{"compound": "HgZnSeTe", "space_group": "R3m", "system": "ε_biax = -3% in the (10-10) plane", "method": "r2SCAN meta-GGA", "remark": "doubtful: the gap is so narrow that the bands may be crossed or inverted", "calculated energy band gap [eV]": 0.0}
{"compound": "BST50", "space_group": "R3m", "method": "PW91", "calculated energy band gap [eV]": 2.1, "experimental value": "Ba0.5Sr0.5TiO3 (alloy, Pm-3m): optical gap 3.05 eV (film, spin-coated at 5500 rpm on Si, annealed at 850 C, Tauc plot from reflectance)"}
{"compound": "HfSiC2", "space_group": "P3m1", "method": "optB88-vdW", "calculated energy band gap [eV]": 0.9}
{"compound": "ordered NiSi0.75Ge0.25", "space_group": "Pm", "system": "uniaxially strained by +3% along [100], zero transverse strain", "method": "DFT (PBEsol)", "calculated energy band gap [eV]": 0.0}
{"compound": "HfPtSn", "space_group": "F-43m", "system": "on the lattice of TiPtSn", "method": "DFT (PBE)", "calculated energy band gap [eV]": 1.0}
{"compound": "zirconium nitride fluoride", "space_group": "F-43m", "method": "HSE06 hybrid DFT", "calculated energy band gap [eV]": 4.7}
{"compound": "Hf2ZrTi2N5", "space_group": "Imm2", "system": "+1% biaxial strain in the (001) plane", "method": "vdW-DF-cx", "calculated energy band gap [eV]": 0.0}
{"compound": "TiWO5", "space_group": "Pmn21", "system": "-2% uniaxial strain along [010]", "method": "DFT (PBE)", "calculated energy band gap [eV]": 0.9}
{"compound": "FePt3Ni2", "space_group": "P2/m", "system": "ε_biax = -0.8% in the (001) plane", "method": "DFT (PBEsol)", "calculated energy band gap [eV]": 0.0}
{"compound": "Ga4Al2PAs5", "space_group": "Cm", "system": "+3% biaxial strain in the (100) plane, other dimensions held", "method": "PBE0@PBE", "calculated energy band gap [eV]": 1.8}
{"compound": "TlGaSeTe", "space_group": "P63mc", "method": "r2SCAN+rVV10", "calculated energy band gap [eV]": 0.0}
{"compound": "α-cobalt", "space_group": "P63/mmc", "method": "RPBE", "calculated energy band gap [eV]": 0.0, "experimental value": "band gap 0 eV (a metal, no gap)"}
{"compound": "MgGe2O4", "space_group": "Imma", "system": "lattice fixed to that of MgSn2O4", "method": "DFT-LDA", "calculated energy band gap [eV]": 1.9}
{"compound": "rutile (titanium dioxide)", "system": "ε_biax = -1.2% in the (001) plane", "method": "GW (G0W0 from PBEsol)", "calculated energy band gap [eV]": 3.2, "experimental value": "unstrained TiO2 (rutile, P42/mnm): band gap 3.0 eV (direct)"}
{"compound": "SnSi6Ge7", "space_group": "R3", "system": "+0.8% biaxial strain in the (0001) plane", "method": "PBE0@PBE", "calculated energy band gap [eV]": 1.7}
{"compound": "NaLiAs2F12", "space_group": "R-3m", "system": "at 6 GPa", "method": "HSE06@PBE", "calculated energy band gap [eV]": 7.6}